| crystal | symmetry | theory | remark | longitudinal speed of sound in a polycrystal [km/s] | transverse speed of sound in a polycrystal [km/s] | elastic Debye temperature [K] |
|---|---|---|---|---|---|---|
| cubic inverse perovskite Ca3SiO | - | BEEF-vdW | - | 6.952 | 4.405 | 521.0 |
| NiAl12 | Im-3 | MACE-MPA-0 (machine-learned potential) | - | 6.223 | 3.078 | 407.0 |
| Ir2MnTe6 | C2/m | DFT-PBEsol | - | 3.792 | 2.256 | 260.8 |
| VAl12 | Im-3 | PET-OMat-S (machine-learned potential) | - | 6.897 | 3.855 | 499.6 |
| Lu4AlGa3C4 | Cm | DFT-PBEsol | - | 5.041 | 3.114 | 417.3 |
| cupric sulfide (CuS) | F-43m | PET-OMAD-S (machine-learned potential) | - | 4.902 | 1.781 | 235.0 |
| Fe2Pd8Ag | C2/m | DFT-r2SCAN | - | 4.706 | 2.255 | 307.6 |
| L12 Co3Pd | - | MACE-MPA-0 (machine-learned potential) | - | 5.780 | 3.234 | 466.1 |
| CrCo5 | Cm | DFT-r2SCAN | doubtful | 5.936 | 3.379 | 504.6 |
| MgZn2HgSeTe3 | Pm | DFT-r2SCAN | - | 3.548 | 1.836 | 197.8 |
| Ga2Al2PSbAs2 | Pm | DFT-PBEsol | - | 5.256 | 2.996 | 345.9 |
| Rb2TeBr3ClI2 | Cm | DFT-PBEsol | - | 1.997 | 1.047 | 105.2 |
| Ba4Sr2N3H3 | C2/m | DFT-PBEsol | - | 3.591 | 2.076 | 249.4 |
| ScMo2AlIn3 | Fmm2 | DFT-PBEsol | - | 5.251 | 2.869 | 358.4 |
| MgYAgAu | I4/mmm | DFT-PBEsol | - | 3.754 | 1.894 | 232.4 |
| Ga2Al2PSb2As | Pmm2 | DFT-r2SCAN | - | 5.165 | 2.997 | 337.7 |
| Pd2Ni6N | Fm-3m | SevenNet-l3i5 (machine-learned potential) | - | 5.378 | 2.434 | 366.5 |
| Co3PdNi | Cmcm | DFT-PBEsol | - | 5.788 | 2.891 | 429.1 |
| Sc9Bi3C2N | P-3m1 | DFT-PBEsol | - | 5.492 | 3.276 | 410.8 |
| MoFeCo3 | P1 | DFT-r2SCAN | - | 5.511 | 2.506 | 367.5 |
| K4CuAgSbBi | Cm | DFT-PBEsol | - | 2.704 | 1.463 | 151.7 |
| CrMn2Ni5 | I4/mmm | DFT-PBEsol | doubtful | 6.264 | 3.511 | 524.7 |
| Zr3VMo2Ge4 | Amm2 | DFT-PBEsol | - | 6.092 | 3.461 | 448.5 |
| Hf2TiRu4Al | Pmmm | DFT-PBEsol | - | 5.623 | 3.057 | 410.4 |
| Al4PAsSb2 | Cm | DFT-PBEsol | - | 5.418 | 3.025 | 341.9 |
| Al4GaB5P8As2 | Cm | MACE-MPA-0 (machine-learned potential) | - | 6.668 | 3.404 | 446.6 |
| Pt6Al5In3Si | R3 | DFT-PBEsol | - | 4.673 | 2.394 | 310.3 |
| Y5ScP2As3Sb | Cm | DFT-PBEsol | - | 5.321 | 3.112 | 359.5 |
| MoW2Mn6Si3 | C2/m | DFT-HSE06 | - | 7.214 | 4.196 | 609.1 |
| Ta5VCr2 | I4/mmm | DFT-HSE06 | - | 4.253 | 1.458 | 196.6 |
| NaCdAs | F-43m | PET-MAD-S 1.6 (machine-learned potential) | - | 3.976 | 2.291 | 265.6 |
| thallium hexafluorogermanate (Tl2GeF6) | Fm-3m | PET-MAD-S 1.6 (machine-learned potential) | - | 2.429 | 1.363 | 174.5 |